* Y$_{3}$IrZn$_{2}$Al$_{3}$ (space group P-62m): DFT-HSE06 (remark: doubtful: it includes the strain energy of another functional's geometry) formation enthalpy -0.71 eV/atom
* LuInSe$_{2}$ (space group Cm): DFT-r2SCAN formation enthalpy -1.43 eV/atom